Computed values

compound  space group  theory  absorption cross section per unit volume of a small sphere in water from 400 to 700 nm [μm²/μm³]  absorption cross section per unit volume of a small sphere in water from 700 to 1350 nm [μm²/μm³]
Sc2Pt2In3Ge  Cm, #8  r²SCAN  13  4.3